First-principles data

formula  space group  method  remark  result
HfGeW2Si2  Amm2  PBEsol  -  formation energy per atom -0.01 eV per atom
Li2Sc2SiS6  Cc  PBEsol  -  minimum optical phonon frequency ω_min at the Γ point (imaginary modes negative) 60.16 1/cm; mean high-frequency relative permittivity 5.377; direction-averaged n(0) 2.319
Ti4Ag3AuHg8  I4/mmm  MACE-MPA-0 (machine-learned potential)  -  bulk modulus B 83 GPa
Ba2AgGa2O6  C2/m  LAK  doubtful: it includes the strain energy of another functional's geometry  formation energy per atom -2.14 eV per atom